Simulation summary

HSE06 predicts that a (110) slab of intermetallic MoRh<sub>2</sub>Zn (P4/mmm) (5.9 Å thick film) has a computed bandgap energy of 0.00 eV.
HISS gives a (010) slab of CuSnSbSe<sub>3</sub> (P2<sub>1</sub>/m) (10.0 Å thick film) a computed bandgap energy of 1.00 eV.